Formula  Space group  System  Method  Remark  Result
NiAl  Pm-3m  cleavage on the (100) plane, cut between atomic planes 1.43 Å apart, with Ni outermost on one side and Al on the other  PBEsol on rescaled r2SCAN geometries  not checked against measurements; may be of another magnetic state  relaxed W_sep (1×1 cell, total for the two surfaces) 5.23 J m-2; ideal work of separation W_sep to create two unrelaxed surfaces 5.41 J m-2; σ_max of the rigid traction–separation curve (estimated at the r²SCAN peak position) 28.6 GPa
CHCHCHCHCHCH2CHC adspecies on the Al termination of CuAl2(001) (theta phase)  -  -  rev-vdW-DF2  -  minimum bond length from adsorbed-species carbon to surface aluminum 1.99 Å; longest intra-adsorbate C-C bond length 1.54 Å
SiCl2 adsorbed on Si-terminated tetragonal MoSi2(112) precovered with 3.2 CH per nm²  -  slab area 1.24 × 10⁻¹⁴ cm² per cell  optB88-vdW//rev-vdW-DF2  the same calculation in rev-vdW-DF2 missed its lab check on clean surfaces; the surface itself rearranges  adsorption energy (negative values indicate binding) -2.44 eV; adsorption energy penalty vs. the clean surface (positive = weaker binding) -0.33 eV
Ir  Fm-3m  free-standing 0.68 nm thick (110) film, 5 atomic layers, with 9.5 F atoms/nm² adsorbed in an ordered layer on the top face  PBEsol on rescaled r2SCAN geometries  functionals differ widely on its moments  largest local magnetic moment on any atom 0.00 μB
gas-phase dissociative ionization e⁻ + SiH2(NHMe2) → SiH2 + HNMe2⁺ + 2 e⁻  -  -  B2GP-PLYP-D3(BJ)//ωB97X-D3(BJ)  not checked against measurements  thermodynamic threshold energy at 0 K 9.60 eV
reaction Ni(cyclo[C(CHCH3)CHCHCHCH])(EtCp)* → Ni(EtCp)* + cyclo[C(CHCH3)CHCHCHCH]* on Ni/Si-terminated NiSi(111)  -  -  harmonic transition-state theory on optB88-vdW//rev-vdW-DF2  the same calculation in rev-vdW-DF2 missed its lab check on barriers; the barrier may be far too high, as the path may not begin at the reactant's lowest pose  lg(k_fwd/s⁻¹) at 200 °C 10.8; lg(k_fwd/s⁻¹) at 300 °C 11.5; lg(k_fwd/s⁻¹) at 400 °C 11.9; lg(k_rev/s⁻¹) at 300 °C, site-normalised, unit coverages 0.3
Mo(110), with half a layer of O in threefold hollows (2×1)  -  recoil ejection of Mo from the surface, kick along the outward normal to the Mo atom, which has 10 Mo-Mo and 1 Mo-O bonds to the surface and lies 1.20 Å below the highest atom, 1.12 nm² cell at 0 K  r2SCAN molecular dynamics  not checked against measurements  estimated asymptotic outward kinetic energy of Mo for an initial recoil energy of 9.246 eV 0.21 eV; estimated asymptotic outward kinetic energy of Mo for an initial recoil energy of 11.07 eV 2.45 eV
the reactant complex of the gas-phase abstraction Ti(N(CH3)2)4 + CH3 → Ti(CH3NCH2)(N(CH3)2)3 + CH4  -  doublet  r2SCAN-D4//ωB97X-D3(BJ)  not checked against measurements  H − H(separated reactants) at 298 K -6.4 kJ mol⁻¹
reaction Ru(Me-amd)2* + H* → Ru(Me-amd)* + HMe-amd* on Ru(10-11)  -  HMe-amd: N,N'-dimethylacetamidine, Me-amd: N,N'-dimethylacetamidinate  rev-vdW-DF2  the saddle is only one stage's, and another may be higher; DFT didn't follow the whole path  stretched Ru-N bond length in the TS geometry (bond breaking) 3.17 Å; N-H separation at the saddle point for the nascent bond 1.06 Å; imaginary frequency of the transition state (magnitude, rigid slab) 41 cm^-1; q_ads(TS), net Bader charge -0.49 e; zero-point energy correction to the forward activation energy 0.07 eV
pristine am-InGaZnO4 surface  -  surface Zn atom (bonded to 3 O, and to Cl of the adsorbate; 1.5 Å below the adsorbate-free surface's top heavy atom; one of 2 alike) beside reacted HCl (split into Cl (on Zn) and H (on O)), coverage = 0.86/nm2  r2SCAN ΔSCF on r2SCAN+rVV10 geometries  its lab check passed, but had no case like this; one small patch, and a learned potential made the glass; its calibration, in a metal, may not carry over; other products may be lower  BE(Zn 2p3/2) relative to E_vac of the surface prior to adsorption (single-line experimental calibration) 1027.50 eV
β-Si3N4  #176  substitutional Ta on the Si site (Ta_Si), ground-state configuration in each charge state  DD-r2SCAN  the spin is unsure; not checked against measurements  ε(0/-) − E_v 5.02 eV; shift per unit pressure of the (0/-1) defect level measured from the valence band edge, E_T − E_V 6 meV/GPa; d(E_C − E_T)/dp, 0/-1 level 8 meV/GPa
pristine RuAl (110) facet  -  Si atom (in C2H7NSi; bonded to H and N, and to 2 Ru and Al of the surface) of reacted SiH3(NMe2) (split into C2H7NSi (on Al and Ru) and 2 × H (on Ru)), coverage = 1.00/nm2  RPBE ΔSCF on r2SCAN+rVV10 geometries  its lab check passed, but had no case like this; other products may be lower  E_B(Si 2p3/2) (E_F = 0, calibrated to one experimental line) 99.32 eV
substitutional nitrogen impurity (N_O) in amorphous In-Ga-Zn-O of composition In:Ga:Zn = 3:1:1  -  O site originally coordinated by Ga (1.83 Å) and two In (2.07 and 2.20 Å)  DD-PBE0  a learned potential made the glass; not checked against measurements, and a related check on crystals missed; a single hole may be bound too weakly; one site in one model  E_c − ε(+/0) 1.00 eV; E_c − ε(0/-) 0.48 eV; ε(+/0) − E_v 1.97 eV; ε(0/-) − E_v 2.49 eV
orthorhombic V2C  -  r2SCAN-relaxed structure, a < c < b  HSE06 + Boltzmann transport with a constant relaxation time  the same calculation in r2SCAN missed its lab check on Hall coefficients for a constant mean free path  weak-field ordinary Hall coefficient at 295 K with the magnetic field along the a axis 9.14 ×10⁻¹⁰ m³/C; ordinary Hall effect (OHE) coefficient in a weak b-axis magnetic field at 295 K (negative for electrons) 1.31 ×10⁻¹⁰ m³/C; weak-field ordinary Hall constant at 295 K for a c-axis field (positive if hole-like) 6.69 ×10⁻¹⁰ m³/C; directionally averaged low-field Hall coefficient R_0 at T = 295 K 5.71 ×10⁻¹⁰ m³/C
2H-MoTe2  P63/mmc  Si on Mo's site, with the pure elements as reservoirs  r2SCAN+rVV10 with HSE06 band edges  not checked against measurements  formation energy with the Fermi level at midgap 2.84 eV; most stable charge state with the Fermi level at midgap 0.00 e
gas-phase dissociative electron attachment e⁻ + WCl5(PMe3) → WCl5⁻ + PMe3  -  -  ωB97M-V//ωB97X-D3(BJ)  not checked against measurements; far from the other functionals  thermodynamic threshold energy at 0 K -2.04 eV
α-quartz SiO2  -  C–Cu defect pair (C_O–Cu_i), charge +1, spin 1, about C1 symmetry, nucleus: O with 2 Si at 1.61 to 1.62 Å, 2.7 Å from the atom with the most spin  r2SCAN on HSE06 geometries  the ground state is unsure  nuclear quadrupole coupling constant of ¹⁷O -4.83 MHz; net unpaired spin inside the atomic Voronoi polyhedron 0.038 electrons
Ag  #225  coherent twin boundary with (111) as the twin plane, 3% compressive strain normal to the plane, including the work done against the constant normal stress  DFT-r2SCAN  rough  dilatation normal to the fault plane 0.01 Å
clean α-Al2O3(0001) surface  -  surface O atom (bonded to 5 Al; 4.4 Å below the adsorbate-free surface's top heavy atom; one of 3 alike) beside reacted SiH2I2 (split into SiH (on O), H (on Al) and 2 × I (on Al)), coverage = 0.73/nm2  PBEsol ΔSCF on r2SCAN+rVV10 geometries  its lab check passed, but had no case like this; other products may be lower  BE(O 1s) relative to E_vac of the surface prior to adsorption (single-line experimental calibration) 536.18 eV; O 1s binding energy shift relative to the substrate peak 0.72 eV
gallium-doped wurtzite Al0.75Sc0.25N (8.33% of cation sites)  -  (0001) thin film under 0% biaxial strain, one quasirandom Al32Sc12Ga4N48 supercell  r2SCAN+rVV10  -  crystal volume per cation-sublattice site 22.62 Å^3; lattice constant ratio (c/a) 1.559; mean wurtzite internal parameter u 0.3895; in-plane film stress, averaged over the two in-plane directions (tensile > 0) 0.0 GPa
SrIn4  #139  structure optimized with r2SCAN  HSE06 + Boltzmann transport with a constant relaxation time  the same calculation in r2SCAN missed its lab check on Hall coefficients for a constant mean free path; so anisotropic that a polycrystal's value can lie far from the mean  weak-field ordinary Hall coefficient at 295 K with the magnetic field along the a axis 1.82 ×10⁻¹⁰ m³/C; weak-field ordinary Hall constant at 295 K for a c-axis field (positive if hole-like) 8.48 ×10⁻¹⁰ m³/C; directionally averaged low-field Hall coefficient R_0 at T = 295 K 4.04 ×10⁻¹⁰ m³/C
zinc-blende GeSi  F-43m  In on Ge's site, ordered model, charge -1, no free-carrier scattering  r2SCAN + T-matrix and Boltzmann transport  this method missed its lab check on dopants that give free carriers; the real, disordered material conducts heat much less well  concentration of defects at which the phonon thermal conductivity at 300 K falls by 10% 4.5e+18 cm^-3; concentration of defects at which the phonon thermal conductivity at 300 K falls by 50% 8.6e+19 cm^-3
the reaction AlF* → Al* + F* on Al/Rh-terminated RhAl(110)  -  -  r2SCAN+rVV10//rev-vdW-DF2  this method puts whole depositions too far uphill  energy change of the surface reaction, each species adsorbed on its own 1.53 eV
the reaction W((CH3)3CN)(N(CH3)2)* → W(N(CH3)2)* + (CH3)3CN* on Si-terminated tetragonal WSi2(112)  -  -  optB88-vdW//rev-vdW-DF2  the same calculation in rev-vdW-DF2 missed its lab check  activation barrier relative to the adsorbed reactant 1.62 eV
TiN(100) (clean surface)  -  bis(cyclopentadienyl)ruthenium adsorbed, 1.16 nm² of surface per supercell  r2SCAN+rVV10  -  d_min(C_molecule–Ti_surface) 3.05 Å; Bader charge of the adsorbate -0.03 e
SiO2 over Si3N4  -  N vacancy (charge +1; 4.6 Å into the amorphous Si3N4 from the interface; nearest its centre are Si at 1.3 Å, Si at 1.6 Å and N at 2.4 Å) in a stack  PBEsol on HSE06 geometries  atoms' shifts narrowly missed their lab check; one small model of the interface  initial-state shift in the 2p binding energy of one silicon atom caused by the defect centered 1.3 Å away 0.43 eV; initial-state shift in the 2p binding energy of one silicon atom caused by the defect centered 1.6 Å away 0.24 eV; initial-state N 1s core-electron binding energy shift (ΔCEBE) induced by the defect on one atom lying 2.4 Å from its centre, the lower in value of 2 classes at that radius 0.33 eV; defect-induced chemical shift of the nitrogen 1s binding energy (initial state, one atom, higher-valued of 2 environments at 2.4 Å from the defect centre) 0.80 eV; defect-induced initial-state N 1s binding-energy shift for one atom 2.6 Å from the defect center (3rd highest value among 3 site types at that distance) 0.20 eV; initial-state N 1s core-electron binding energy shift (ΔCEBE) induced by the defect on one atom lying 2.6 Å from its centre, the 2nd of 3 classes at that radius from highest to lowest value 0.33 eV
added Ga atom in organosilicate glass (SiCOH), methyl-to-silicon ratio 2:3  -  charge state +1, averaged over cells  DFT-r2SCAN  the glass is a bond-switching model  QTAIM charge of Ga at the transition state of migration 0.84 e; M_tot at the migration TS 0 μB; shortest interatomic distance to Ga at the migration transition state 2.41 Å; network deformation energy of the glass in the activated state of the diffusion hop 0.61 eV
gaseous YCl2(NCMe)  -  name: (acetonitrile)dichloroyttrium  ωB97M-V//ωB97X-D3(BJ)  not checked against measurements  adiabatic ionization potential 5.64 eV
AlAs  #216  undissociated screw dislocation, Burgers vector 1/2⟨110⟩, line along ⟨110⟩, core structure: glide set, reconstructed with a double period, dipole array with cores 20 Å apart  DFT-r2SCAN  not checked against measurements  most acute bond angle at the dislocation core 91 °; upper limit of the bond-angle range at the core 127 °; min. ΔV_Voronoi/V_bulk at the core -3.9 %; upper limit of the per-atom Voronoi volume change with respect to the perfect crystal, core region 7.7 %
Gd/Ta co-doped tetragonal Hf0.5Zr0.5O2 (P42/nmc) with 3.12% Gd and 3.12% Ta on the cation sites  -  zero stress, one Hf15Zr15GdTaO64 special quasirandom structure (SQS)  r2SCAN+rVV10  -  density (ρ) 8.387 g/cm^3
gaseous MgCp(NHMe)  -  name: (cyclopentadienyl)(methylamido)magnesium  ωB97M-V//ωB97X-D3(BJ)  -  contribution of nitrogen 2p atomic orbitals to the molecular orbital that loses an electron on vertical ionization 84 %; contribution of hydrogen 1s atomic orbitals to the molecular orbital that loses an electron on vertical ionization 10 %; r_rms of the orbital vacated on vertical ionisation 1.5 Å
HfN  Fm-3m  Ru on Hf's site  RPBE on r2SCAN geometries  not checked against measurements  Ru impurity formation energy, referenced to bulk Ru and bulk Hf 3.84 eV